Calculated properties

surface reaction HCOOH_ads → HCO_ads + OH_ads on Mo(321) with a F precoverage of 10.8 × 10¹⁴ atoms/cm², supercell area of 1.11 nm²; rev-vdW-DF2 (remark: this method missed its lab check on clean surfaces' barriers; the layer rearranges into a higher form than its reference, and a lower one may exist); reverse activation barrier from the separately adsorbed products 1.40 eV
Si3H8* → SiH3SiHSiH3* + H* on CoSi(100) (Co/Si-terminated) with 0.6 nm⁻² of preadsorbed 1,4-diisopropyl-1,4-diazabutadiene, 1.56 nm² cell, iPr-dad: 1,4-diisopropyl-1,4-diazabutadiene; optB88-vdW//rev-vdW-DF2 (remark: the same calculation in rev-vdW-DF2 missed its lab check on clean surfaces' barriers); reverse activation barrier from the separately adsorbed products 0.84 eV; energy of the transition state relative to the gas-phase reactant -2.91 eV
reaction SiH2I2* → SiH2I* + I* on Si-terminated IrSi(011) (axes b < a < c) precovered with 2.5 CH2CHCH2 per nm², supercell area of 1.57 nm²; rev-vdW-DF2 (remark: this method missed its lab check on clean surfaces' barriers; the saddle is mainly another motion than the bond's breaking); reverse activation barrier from the separately adsorbed products 2.84 eV
CoCl2(ads) → CoCl(ads) + Cl(ads) on Si-terminated CoSi2(111) at an Cl precoverage of 9.0 nm⁻², supercell area of 1.12 nm²; rev-vdW-DF2 (remark: this method missed its lab check on clean surfaces' barriers; the surface itself rearranges; the layer rearranges into a higher form than its reference, and a lower one may exist; the saddle has no imaginary mode on a rigid slab; may include a further rebuilding of the surface; the saddle is mainly another motion than the bond's breaking); reverse activation barrier from the separately adsorbed products 0.60 eV